Calculated properties

Compound, Symmetry, Theory, Crystallographic density Dx [g cm⁻³], Mean nearest-neighbor separation [Å], Lattice constant a [Å], b-axis length [Å], Unit-cell edge length c [Å], Lattice parameter β (conventional cell) [deg]
As2TeSeBr2, Pm, HSE06+D3, 5.005, 2.653, 6.595, 3.853, 6.741, 91.21